Simulation summary

With r2SCAN+rVV10//rev-vdW-DF2, we obtain for Si3H8(ads) → SiH3SiHSiH3(ads) + H(ads) on tetragonal MoSi2(110) (Mo/Si termination) (remark: not checked against measurements; an adsorbate has partly split) an energy change of the surface reaction, each species adsorbed on its own of -0.11 eV.

Calculations on the reaction Al(C2H5)(dmap)* → Al(dmap)* + C2H5* on Al/Cu-terminated θ-CuAl2(101) (dmap: 1-dimethylamino-2-propoxide) with RPBE//rev-vdW-DF2 (remark: this method puts whole depositions too far uphill) yield an energy change of the surface reaction, each species adsorbed on its own of 0.10 eV.

With optB88-vdW//rev-vdW-DF2, we obtain for the reaction NH3* + Br* → NH2* + HBr* on Si-terminated HfSi(210) (axes b < c < a) (remark: not checked against measurements) an energy change of the surface reaction, each species adsorbed on its own of 1.74 eV.

With RPBE//rev-vdW-DF2, we obtain for the fragmentation of surface-bound Mo(HBr)(NH2)Br into surface-bound Mo(NH2)Br and HBr on the (001) face of beta-Mo2N terminated by molybdenum and nitrogen (remark: this method puts whole depositions too far uphill; the program warned about an electronic state) an energy change of the surface reaction, each species adsorbed on its own of 0.03 eV.

Calculations on Ni(CH2CHCH2)(CH2CHCH)(ads) → Ni(CH2CHCH2)(ads) + CH2CHCH(ads) on NiAl(100) with Al termination with RPBE//rev-vdW-DF2 (remark: this method puts whole depositions too far uphill) yield an energy change of the surface reaction, each species adsorbed on its own of -0.49 eV.

Calculations on the reaction O-GaEt2* + OH → O-GaEt(CH2CH2)* + H2O (hydrogen abstraction by a radical; following O-H* + GaEt3 → O-GaEt2* + C2H6; the grafted Ga is bonded to one O and one OH of the surface) on α-cristobalite SiO2(101) with 4.9 single silanols per nm² (1.63 nm² cell) with r2SCAN+rVV10 (remark: not checked against measurements) yield a net energy change from isolated reactants to isolated products of -1.00 eV, a pre-desorption reaction energy E_rxn (vs. separated reactants) of -1.58 eV and a desorption energy of the gas-phase product of 0.58 eV.

Calculations on the etch step (*N)SiF3 + Cl2(g) → *NCl + SiClF3(g) (Cl2 breaking the last Si-N back bond; once the site has reacted with 2 HF; the site also has a dative bond) on β-Si3N4(0001) with 6.0 NH2 and 6.0 NH per nm² (1.50 nm² cell) with r2SCAN+rVV10 (remark: not checked against measurements; other bonds change too; the by-product is still bonded; the reference surface relaxed to a lower form) yield an energy change on forming the adsorbed products from the separated reactants of -0.64 eV and a desorption energy of the gas-phase product of 0.65 eV.

With rev-vdW-DF2, we obtain for the surface step SiH4* + Br* → SiH3* + HBr* on the Si-terminated TaSi2(10-12) surface carrying 7.9 preadsorbed Br per nm² (1.53 nm² surface supercell) (remark: not checked against measurements; the surface itself rearranges; it may split as it lands; the layer rearranges into a higher form than its reference, and a lower one may exist; an adsorbed state may be short-lived; the layer has a lower arrangement that the search missed; may include a further rebuilding of the surface) an energy change of the surface reaction, each species adsorbed on its own of 0.58 eV.

Calculations on the reaction SiH2I2* → SiHI2* + H* on Co/Si-terminated CoSi(100) precovered with 1.3 iPr-amd per nm² (1.56 nm² cell, iPr-amd: N,N'-diisopropylacetamidinate) with optB88-vdW//rev-vdW-DF2 (remark: not checked against measurements; a bond is so stretched that an adsorbate may be little more than its pieces) yield an energy change of the surface reaction, each species adsorbed on its own of -0.48 eV.

Calculations on the AlH(CH3)2* → AlH(CH3)* + CH3* step on a mixed Al/Ir-terminated IrAl(110) slab carrying 9.8 co-adsorbed F per nm² (1.02 nm² surface supercell) with rev-vdW-DF2 (remark: this method puts whole depositions too far uphill; the surface itself rearranges; the layer rearranges into a higher form than its reference, and a lower one may exist; an adsorbed state may be short-lived; it may split as it lands; the layer has a lower arrangement that the search missed; the search may have missed a lower arrangement of the layer; may include a further rebuilding of the surface) yield an energy change of the surface reaction, each species adsorbed on its own of -0.43 eV.

With RPBE//rev-vdW-DF2, we obtain for the reaction O3* → O2* + O* on Ru(10-15) precovered with 1.2 DMPD per nm² (1.69 nm² cell, dmpd: 2,4-dimethylpentadienyl) (remark: not checked against measurements; an adsorbed state may be short-lived; it may split as it lands) an energy change of the surface reaction, each species adsorbed on its own of -3.32 eV.

With RPBE//rev-vdW-DF2, we obtain for the decomposition of chemisorbed or physisorbed RuCl(CO) to surface-bound Ru(CO) and Cl on Al/Ru-terminated RuAl(110) (remark: this method puts whole depositions too far uphill) an energy change of the surface reaction, each species adsorbed on its own of 0.52 eV.

With r2SCAN+rVV10, we obtain for the reaction F* + H* → HF(g) (recombinative desorption) at the two atoms of one dimer (Si-F and Si-H) on otherwise H-covered 2×1 surface of 3C-SiC(001) (surface cell area 1.52 nm²) (remark: not checked against measurements) a net reaction energy to the desorbed, separated products of 4.41 eV.

With r2SCAN+rVV10//rev-vdW-DF2, we obtain for the formation of CH* and O* from HCO* on the Al/Co-terminated CoAl(110) slab with Al(CH3) preadsorbed at a surface density of 3.3 nm⁻² (0.91 nm² surface supercell) (remark: not checked against measurements; the energy of spin polarization is rev-vdW-DF2's; the program warned about an electronic state; the slab's lower magnetic state isn't used) an energy change of the surface reaction, each species adsorbed on its own of -0.86 eV.

Calculations on the reaction SiH2I2* → SiH2I* + I* on Si-terminated CoSi2(111) precovered with 5.4 Co per nm² (1.12 nm² cell) with r2SCAN+rVV10//rev-vdW-DF2 (remark: not checked against measurements; may include the slab's own magnetism; an adsorbed state may be short-lived; it may split as it lands) yield an energy change of the surface reaction, each species adsorbed on its own of -1.32 eV.

With r2SCAN+rVV10, we obtain for the etch step (*Cl)(*SbCl)GaCl2 → the surface without it + GaCl3(g) (GaCl3 leaving; once the site has reacted with 3 Cl2) on unpassivated GaSb(110) surface (surface unit cell of 1.58 nm²) (remark: not checked against measurements; other bonds change too) an energy change of reaction through to fully separated products of 0.37 eV and a product desorption energy of 1.54 eV.

With rev-vdW-DF2 on r2SCAN+rVV10 geometries, we obtain for the reaction Y-O + H2 → Y-H + H-O of one molecule with one Y-O bond in Y2O3 in non-crystalline form (search over bonds of this kind, lowest result) (remark: the same calculation in r2SCAN+rVV10 missed its lab check on reaction energies; a learned potential made the glass; the search is unsure in glasses with a metal; the attacked bond doesn't fully break) a ΔE_rxn (vs. free molecule + empty glass, negative = favourable) of 0.02 eV.

With r2SCAN on r2SCAN+rVV10 geometries, we obtain for the reaction Si-N + HBr → Si-Br + H-N of one molecule with one Si-N bond in amorphous hydrogenated silicon-rich nitride (SiN:H) with 13 atomic percent hydrogen (simulation cell Si52N56H16) (single site chosen for low TS energy: bond length 1.78 Å, attacked Si bound to 3 N and 1 Si, leaving N bound to 3 Si, Si–N–Si angles of 103° and 113° to the reacting bond) (remark: the same calculation in r2SCAN+rVV10 missed its lab check on reaction energies; the glass is a bond-switching model; the attacked bond doesn't fully break) a ΔE_rxn (vs. free molecule + empty glass, negative = favourable) of -0.32 eV.

With rev-vdW-DF2, we obtain for the reaction BH3* → BH2* + H* on Rh(211) precovered with 5.6 Cl per nm² (1.07 nm² cell) (remark: not checked against measurements) an energy change of the surface reaction, each species adsorbed on its own of -0.39 eV.

With HSE06-D3(BJ)//r2SCAN+rVV10, we obtain for the etch step (*Si)2(*SiF)SiF → the surface without it + SiF2(g) (SiF2 leaving, with its neighbour's F; biaxially strained by -2%) on F-terminated Si(100)-(2×1) (one F per dimer atom) (1.14 nm² supercell) (remark: r2SCAN+rVV10 missed its lab check on desorption; for the first to leave a perfect terrace) a rxn energy (to sep. products) of 4.58 eV.

Calculations on the reaction F* + H* → HF(g) (recombinative desorption) at facing atoms of two dimer rows (Ge-F and Sn-H) on otherwise H-covered Ge(001) with a (2×1) reconstruction (surface cell area 2.56 nm²) with HSE06-D3(BJ)//r2SCAN+rVV10 (remark: not checked against measurements; a state with two lone dangling bonds may have a lower, spin-polarized form) yield a net reaction energy to the desorbed, separated products of 1.64 eV, a surface reaction energy excluding product desorption of 1.31 eV and a desorption energy of the gaseous product of 0.33 eV.

With optB88-vdW//rev-vdW-DF2, we obtain for the elementary step CF2O* + * → CF2* + O* on Pt(111) (remark: not checked against measurements) an energy change of the surface reaction, each species adsorbed on its own of 0.50 eV.

Calculations on the reaction S-S + CH3OH → S-OCH3 + H-S of one molecule with one S-S bond in GeS2 in non-crystalline form (at a single 2.06 Å bond chosen to give a low transition state, with the attacked S bonded to 1 S and 1 Ge and the departing S bonded to 1 S and 1 Ge at 93° to the bond) with r2SCAN on r2SCAN+rVV10 geometries (remark: the same calculation in r2SCAN+rVV10 missed its lab check on reaction energies; a learned potential made the glass) yield a ΔE_rxn (vs. free molecule + empty glass, negative = favourable) of 1.07 eV.

Calculations on the reaction Si2H5* → SiH2* + SiH3* (decomposition of an adsorbed fragment; the group's SiH3 moves to a surface Ge atom that is bonded to its site, and its Si atom bonds to a surface Ge atom that is bonded to its site) at neighbouring atoms of two dimers in one row (Ge-Si2H5 and Ge-H) on Ge(001) 2×1 surface without co-adsorbates (surface cell area 2.56 nm²) with RPBE//r2SCAN+rVV10 (remark: not checked against measurements) yield a ΔEr to the product at the lowest-energy site found of 0.06 eV.

With rev-vdW-DF2, we obtain for the reaction Ir(EtCp)(cod)* + H* → Ir(cod)* + EtCpH* on Ir(211) (EtCpH: 1-ethylcyclopentadiene, cod: 1,5-cyclooctadiene) (remark: this method puts whole depositions too far uphill; an adsorbate's ring lies on the surface, and has nearly left its metal) an energy change of the surface reaction, each species adsorbed on its own of -1.35 eV.

With r2SCAN+rVV10//rev-vdW-DF2, we obtain for the reaction SiI* → I* + Si* on Si/Ti-terminated C54-TiSi2(131) (axes a < b < c) (remark: not checked against measurements) an energy change of the surface reaction, each species adsorbed on its own of -0.52 eV.

With optB88-vdW//rev-vdW-DF2, we obtain for the reaction CH3OH* → CH3O* + H* on Mo(110) precovered with 8.9 Cl per nm² (1.12 nm² cell) (remark: not checked against measurements; the layer rearranges into a higher form than its reference, and a lower one may exist) an energy change of the surface reaction, each species adsorbed on its own of -0.69 eV.

Calculations on the reaction Al(CH3)* + H* → Al* + CH4* on Al-terminated D023-ZrAl3(110) with r2SCAN+rVV10//rev-vdW-DF2 (remark: this method puts whole depositions too far uphill) yield an energy change of the surface reaction, each species adsorbed on its own of 0.12 eV.

Calculations on SiH3CH3(ads) → SiH2CH3(ads) + H(ads) on Mo3Si(110) (Si termination, C precoverage 11.1 nm⁻²) (1.35 nm² surface supercell) with r2SCAN+rVV10//rev-vdW-DF2 (remark: not checked against measurements; the surface itself rearranges; the layer rearranges into a lower form than its reference; an adsorbed state may be short-lived; it may split as it lands; the layer has a lower arrangement that the search missed; may include a further rebuilding of the surface) yield an energy change of the surface reaction, each species adsorbed on its own of -0.83 eV.

With RPBE//r2SCAN+rVV10, we obtain for the etch step *GeF2 + *O + HF(g) + H2O(g) → *GeF2-F + *O-H + H2O(g) (HF splitting its H-F bond over GeF2 and O, with H2O as the proton's relay) on fluorinated rutile-phase GeO2(110) carrying 5.6 on-top F and 5.6 bridging F per nm² (before the step the site Ge has bonds of 1.84, 1.84, 1.86 and 1.86 (to O) and 1.92 and 1.92 Å (to F), 1.07 nm² slab cell) (remark: not checked against measurements; other bonds change too; sensitive to the slab's thickness) a net energy change from isolated reactants to isolated products of 2.12 eV.

With rev-vdW-DF2 on r2SCAN+rVV10 geometries, we obtain for the reaction Si-O + H2S → Si-SH + H-O of one molecule with one Si-O bond in organosilicate glass (SiCOH) with 25% of the bridging O atoms replaced by CH2 (Si32C16O48H32 supercell) (single typical site: bond length 1.63 Å, Si under attack with 4 O neighbors, departing O with 2 Si neighbors and a bond angle of 144°) (remark: the same calculation in r2SCAN+rVV10 missed its lab check on reaction energies; the glass is a bond-switching model) a ΔE_rxn (vs. free molecule + empty glass, negative = favourable) of 1.81 eV.

Calculations on the etch step (*N)(*O)2Si(NH2) + HF(g) + NH3(g) → (*O)2SiF(NH2) + *NH + NH3(g) (HF breaking the Si-N back bond, with NH3 as the proton's relay) on amorphous Si2N2O with 1.7 NH2, 3.4 OH and 3.4 NH per nm² (at the Si that starts bonded to O at 1.63, O at 1.64, N at 1.71 and N at 1.72 Å, whose 1.72 Å bond breaks, 1.18 nm² cell) with rev-vdW-DF2//r2SCAN+rVV10 (remark: not checked against measurements; its edge-sharing tetrahedra may be unusually reactive; one patch of a glass that a learned potential made; one site of one small amorphous model; the surface is metastable, as it has a lower form) yield a net energy change from isolated reactants to isolated products of -0.45 eV, an energy change on forming the adsorbed products from the separated reactants of -1.20 eV and a desorption energy of the gas-phase product of 0.74 eV.